Calculations on NaLiAl2S4 (sodium lithium aluminum sulfide) (No. 20) with MACE-MPA-0 (machine-learned potential) (remark: without LO-TO splitting) yield a maximum zone-center phonon frequency (no LO-TO splitting) of 467 1/cm.